* one additional Cl atom incorporated in an amorphous W$_4$N matrix, in one cell, at the most stable site, with nearby atoms W 2.41, W 2.44, W 2.46, W 2.54, N 2.76, W 2.91, W 2.94 Å away, without zero-point energy: RPBE on rescaled r²SCAN geometries (remark: not checked against measurements; a most stable site has a host atom moved to another place, and a lower one may have been missed; a learned potential made the glass) E$_{sol}$ (most stable site, per atom, vs. Cl$_2$ gas) 1.41 eV
* bixbyite In2O3 (Ia-3), interstitial P, charge +5: PBEsol (partly with r²SCAN force constants) + T-matrix (remark: not checked against measurements; the defect's scattering is probably a little low; a charged defect's resonance can depend on the cell's size; rough, as an atom is too loosely held to be harmonic) ν$_{res}$, lowest resonant scattering frequency of phonons, sharp or broad, from phase shifts 0.79 THz
* a-InGaO (In:Ga = 2:1), O atom (bonded to 4 In; 2.97 Å from the defect) at an O vacancy holding two H (charge +2; as one H on metal and a hydroxyl; the missing O was bonded to 2 In and 1 Ga; nearest metals Ga at 1.9 Å, In at 2.2 Å, In at 2.2 Å, In at 3.4 Å and In at 3.7 Å): LAK on r²SCAN geometries (remark: such values missed their lab check; a learned potential made the glass) ¹⁷O quadrupolar coupling constant C_Q -1.68 MHz
* BP (F-43m), interstitial Cu at the P core of the 30° Shockley partial, Burgers vector 1/6⟨112⟩, line along ⟨110⟩, glide plane (111), core structure: glide set, with its core atoms paired along the line, one defect per 12.8 Å of line: dielectric-dependent r²SCAN hybrid on r²SCAN geometries (remark: the same calculation in r2SCAN missed its lab check in Si; includes the potential of a charged line, which depends on the cell) E$_b$ to the dislocation (E$_b$ > 0 attractive), E$_F$ at midgap, q$_{core}$ = -1, q$_{bulk}$ = +1 1.46 eV
* Si$_4$O$_5$N$_2$ on (001) silicon, Si dangling bond (backed by three Si, a centre of the Pb family) with Sb in place of the Si near the interface, 0.9 Å on the silicon side of interface no. 1: r2SCAN (remark: one site in one model; shallow levels aren't counted) charge state of lowest formation energy over the whole Si band gap 0.00 e
* aluminum nitride, O–Sc complex (O$_{\mathrm{N}}$–Sc$_{\mathrm{Al}}$), charge 0, spin 1/2, about C1 symmetry, nucleus: Al with 4 N at 1.87 to 1.90 Å, 5.28 Å from the atom with the most spin: HSE06 ²⁷Al C$_Q$ 2.00 MHz, asymmetry parameter of the electric-field-gradient (EFG) tensor 0.17, atomic spin population (Voronoi partitioning) 0.010 electrons, s-orbital spin population in the atom's PAW sphere 0.003 electrons, net p-electron spin within the atom's projector augmented-wave sphere 0.003 electrons, d-orbital spin population in the atom's PAW sphere 0.001 electrons
* Ge at the symmetric [1$\bar{2}$10] tilt grain boundary with (10$\bar{1}$3) boundary plane in hcp Ru, 1 solute atom per 0.67 nm²: PBEsol (remark: only its sign in r2SCAN was checked against measurements) Δ(2γ_int) per solute atom in the Rice-Wang model, solute at its most stable site on either fracture surface (negative = embrittling) -1.48 eV
* bare molybdenum (110) substrate, band of the wag of NH2 bonded to two Mo (mixed with the twist of NH2 bonded to two Mo; the higher in wavenumber of 2 such; one mode per cell) at the reacting site after the step N2H4 → NH2* + NH2* (N2H4 dissociates at its N-N bond), 1.1 nm² surface cell: PBEsol (remark: such values missed their lab check in r2SCAN+rVV10; the product may have lower forms) harmonic wavenumber 744 cm-1
* anatase TiO$_2$(001) hydroxylated to 4.7 terminal OH groups/nm², C atom (bonded to 3 H and C) of intact adsorbed Si(nPr)Cl3, surface concentration Γ = 0.78 nm⁻²: HSE06 ΔSCF on r²SCAN+rVV10 geometries (remark: its lab check passed, but had no case like this; the real surface's full reconstruction is left out) C 1s binding energy (referenced to the vacuum level of the adsorbate-free surface, calibrated to one measured line) 289.85 eV
* gaseous RuI4, name: ruthenium tetraiodide: binary-encounter-Bethe (BEB) theory on G0W0 levels//ωB97X-D3(BJ) (remark: not checked against measurements) total electron-impact ionization cross section Q$_{ion}$(10 eV) 0.858 Å², total electron-impact ionization cross section Q$_{ion}$(12 eV) 3.62 Å², total electron-impact ionization cross section Q$_{ion}$(15 eV) 9.29 Å², total electron-impact ionization cross section Q$_{ion}$(20 eV) 16.2 Å², total electron-impact ionization cross section Q$_{ion}$(30 eV) 24.0 Å², total electron-impact ionization cross section Q$_{ion}$(50 eV) 28.2 Å²
* V_O + H near the interface of o-Hf$_{0.5}$Zr$_{0.5}$O$_2$(100) on amorphous Al$_2$O$_3$, at a depth of 0.0 Å in amorphous Al$_2$O$_3$ from interface 1: TASK (remark: one site in one model; the same calculation in HSE06 missed its lab check) thermodynamic transition level (+1/-1) with respect to the valence band maximum of orthorhombic Hf$_{0.5}$Zr$_{0.5}$O$_2$ 4.69 eV
* bimolecular gas-phase abstraction step NH$_2$ + Pt(CH$_3$)$_2$(CO)$_2$ → NH$_3$ + Pt(CH$_2$)(CH$_3$)(CO)$_2$: transition-state theory with Eckart tunneling on PBE0-D3(BJ)//ωB97X-D3(BJ) (remark: not checked against measurements) base-10 logarithm of the limiting high-pressure rate constant k$_∞$ in cm³ molecule⁻¹ s⁻¹ at 100 °C -14.7, base-10 logarithm of the limiting high-pressure rate constant k$_∞$ in cm³ molecule⁻¹ s⁻¹ at 200 °C -14.5, base-10 logarithm of the limiting high-pressure rate constant k$_∞$ in cm³ molecule⁻¹ s⁻¹ at 300 °C -14.2, base-10 logarithm of the limiting high-pressure rate constant k$_∞$ in cm³ molecule⁻¹ s⁻¹ at 400 °C -14.0